Computed values

monoclinic RhI₃ (C2/m, no. 12)
functional: rev-vdW-DF2
cell volume per atom: 33.0 Å^3/atom